Computed values

Compound  Space group  Method  Remark  Bulk over shear modulus  Longitudinal sound speed [km/s]  Transverse sound speed [km/s]  Mean sound speed [km/s]  Debye temperature [K]  Minimum lattice thermal conductivity [W/(m K)]
HfNiCuZn  F-43m  DFT (r2SCAN)  metallic, and in good metals electrons carry most of the heat  3.91  4.38  1.91  2.16  267  0.79
Ti3CoIr2Ga2Al  Amm2  DFT (r2SCAN)  metallic, and in good metals electrons carry most of the heat  2.09  5.66  3.06  3.42  417  1.1
Y3CS2  Immm  DFT (r2SCAN)  metallic, and in good metals electrons carry most of the heat  1.40  6.50  3.93  4.34  478  1.1
Fe3GaGe2  P6/mmm  DFT (r2SCAN)  metallic, and in good metals electrons carry most of the heat  1.65  5.64  3.27  3.63  442  1.1
Cu2O(SeO4)  C2/m  DFT (r2SCAN)  -  4.43  4.62  1.93  2.18  279  0.87
MgNi6ZnN2  Fm-3m  DFT (r2SCAN)  metallic, and in good metals electrons carry most of the heat  2.79  6.35  3.13  3.51  477  1.5
MgHf3N  Cmcm  DFT (r2SCAN)  metallic, and in good metals electrons carry most of the heat  1.57  4.60  2.70  3.00  342  0.82
Zn2In2Se5  R3m  r²SCAN+rVV10  -  2.62  3.76  1.89  2.12  216  0.49